Computed values

Q: What does DFT-HSE06 give for the O<sub>i</sub> defect in K<sub>2</sub>GeI<sub>6</sub>O<sub>18</sub> in R-3?
A: The triple donor level (2+/3+) above E<sub>v</sub> is 0.72 eV, the triple donor level (2+/3+) below E<sub>c</sub> is 3.81 eV, the double donor level (+/2+) above E<sub>v</sub> is 1.02 eV, the double donor level (+/2+) below E<sub>c</sub> is 3.51 eV, the donor level (0/+) above E<sub>v</sub> is 1.59 eV and the donor level (0/+) below E<sub>c</sub> is 2.94 eV.

Q: What does DFT-r2SCAN give for Pt<sub>2</sub>Y<sub>3</sub>Si<sub>2</sub>(001) in Cmcm (terminated by Y over Si)?
A: The workfunction is 3.10 eV.

Task: estimate the DFT-HSE06 result for a B<sub>Al</sub>-B<sub>Al</sub> pair in aluminum nitride (remark: some electrons of B_Al–B_Al(-2) may be the host's own).
Answer: binding energy E<sub>b</sub> for Fermi level at the conduction band minimum (energy cost of separating the pair) 0.83 eV

Q: What does DFT-HSE06 give for the Te<sub>Zn</sub> defect in Zn<sub>2</sub>CdTe<sub>3</sub> in Cc (on the 4a site, fractional coordinates 0.0, 0.42, 0.0)?
A: The double donor level (+/2+) above E<sub>v</sub> is 0.20 eV, the double donor level (+/2+) below E<sub>c</sub> is 1.82 eV, the donor level (0/+) above E<sub>v</sub> is 0.53 eV, the donor level (0/+) below E<sub>c</sub> is 1.48 eV, the acceptor level (−/0) above E<sub>v</sub> is 1.47 eV and the acceptor level (−/0) below E<sub>c</sub> is 0.54 eV.

Task: estimate the r²SCAN+U result for FeK<sub>2</sub>P<sub>2</sub>O<sub>7</sub>(001) in P-42<sub>1</sub>m (terminated by 2 K over 2 O).
Answer: surface energy σ 0.44 J/m2

Q: What does DFT-r2SCAN give for the (10-11) surface of Y4RhIr2 in R-3m (ending in Y over Ir, Y and Rh)?
A: The azimuthally averaged tensile surface stress is 0.7 N/m.

Task: estimate the r²SCAN+rVV10 result for the (011) surface of Rb2C6O4Br2·2H2O in P21/c (ending in H over Rb).
Answer: outward relaxation of surface H atoms relative to the slab center -0.03 angstrom

Q: What does DFT-r2SCAN give for marcasite-type iron diselenide(101) (terminated by Se over Fe)?
A: The surface energy σ is 0.80 J/m2.

Q: What does r²SCAN+rVV10 give for Ba<sub>3</sub>S<sub>4</sub>I<sub>2</sub>(110) in C2/c (terminated by I over S, from the bulk band edges)?
A: The IP is 5.51 eV.

Task: estimate the r²SCAN with HSE06 band edges result for the Be<sub>B</sub> defect in Bi<sub>2</sub>BaB<sub>4</sub>O<sub>10</sub> in P2<sub>1</sub>/c (site 4e, (x, y, z) = (0.2, 0.13, 0.66), μ limit with the lowest defect E<sub>form</sub>) (remark: further charges may be stable).
Answer: defect formation energy at mid-gap 0.08 eV

Task: estimate the DFT-r2SCAN result for Sn<sub>5</sub>Rh<sub>6</sub>B<sub>2</sub>(11-20) in P-62m (terminated by Sn over 2 Sn).
Answer: workfunction 4.38 eV

Task: estimate the DFT-HSE06 result for Mo<sub>4</sub>GaTe<sub>4</sub>Se<sub>4</sub>(111) in F-43m (terminated by Mo over 3 Se, from the bulk band edges).
Answer: E<sub>vac</sub> − E<sub>CBM</sub> 3.01 eV

Q: What does DFT-HSE06 give for the H<sub>i</sub> defect in scandium fluoride in Pm-3m?
A: The transition level (−/+) above E<sub>v</sub> is 6.29 eV and the transition level (−/+) below E<sub>c</sub> is 2.51 eV.

Task: estimate the DD-RSH-CAM result for the H<sub>i</sub> defect in Al<sub>7</sub>GaN<sub>8</sub> in Cm.
Answer: transition level (−/+) above E<sub>v</sub> 3.72 eV and transition level (−/+) below E<sub>c</sub> 2.33 eV

Q: What does r²SCAN with HSE06 band edges give for the V<sub>N</sub> defect in chalcopyrite beryllium silicon nitride?
A: The triple donor level (2+/3+) above E<sub>v</sub> is 0.85 eV, the triple donor level (2+/3+) below E<sub>c</sub> is 4.02 eV, the double donor level (+/2+) above E<sub>v</sub> is 0.88 eV, the double donor level (+/2+) below E<sub>c</sub> is 3.99 eV, the donor level (0/+) above E<sub>v</sub> is 4.63 eV and the donor level (0/+) below E<sub>c</sub> is 0.24 eV.

Task: estimate the r²SCAN+rVV10 with HSE06 band edges result for the Te<sub>Cd</sub> defect in Cd<sub>4</sub>Te<sub>3</sub>S in Pmm2 (1a (0, 0, 0), allowed μ<sub>i</sub> giving the lowest defect ΔH<sub>f</sub>).
Answer: E<sub>form</sub> at the VBM (q = +3) 1.48 eV, E<sub>form</sub> at the VBM (q = +2) 0.86 eV, E<sub>form</sub> at the VBM (q = +1) 1.07 eV, E<sub>form</sub> at the VBM (q = 0) 1.63 eV, E<sub>form</sub> at the VBM (q = -1) 2.89 eV and E<sub>form</sub> at the VBM (q = -2) 4.26 eV

Q: What does DFT-HSE06 give for a Ge<sub>Ga</sub>-C<sub>N</sub> pair in gallium nitride?
A: The donor level (0/+) above E<sub>v</sub> is 0.16 eV and the donor level (0/+) below E<sub>c</sub> is 3.03 eV.

Task: estimate the DFT-r2SCAN result for the (C_S + S_C) defect complex in Y<sub>4</sub>CS in P2/m (charge: 0).
Answer: formation energy of a close antisite pair 0.29 eV

Task: estimate the DFT-r2SCAN result for the (010) surface of YPdAl2 in Cmcm (ending in Y over 2 Al).
Answer: outward relaxation of surface Y atoms relative to the slab center -0.13 angstrom

Task: estimate the r²SCAN+rVV10 with HSE06 band edges result for the Mn<sub>In</sub> defect in Al<sub>2</sub>InAs<sub>3</sub> in Cc.
Answer: acceptor level (−/0) above E<sub>v</sub> 0.38 eV and acceptor level (−/0) below E<sub>c</sub> 1.66 eV

Q: What does r²SCAN with HSE06 band edges give for AgSrP in P6<sub>3</sub>/mmc?
A: The p-type limit of E<sub>F</sub> − E<sub>V</sub> is -1.42 eV and the n-type Fermi-level limit below the conduction band edge is 0.53 eV.

Task: estimate the r²SCAN with HSE06 band edges result for the N<sub>O</sub> defect in strontium metaborate in Pbcn (defect on 8d at 0.21, 0.35, 0.15, under the growth conditions where it forms most easily).
Answer: E<sub>form</sub> at the VBM (q = +1) 1.65 eV, E<sub>form</sub> at the VBM (q = 0) 2.38 eV and E<sub>form</sub> at the VBM (q = -1) 5.38 eV

Q: What does DFT-r2SCAN give for copper chromium disulfide(11-20) in R3m (terminated by CuCrS<sub>2</sub> over CuCrS<sub>2</sub>, from the bulk band edges)?
A: The IP is 5.38 eV.

Q: What does DFT-HSE06 give for the (100) surface of Mg(BF4)F in C2/c (ending in F over MgBF3, from the bulk band edges)?
A: The IP is 10.99 eV.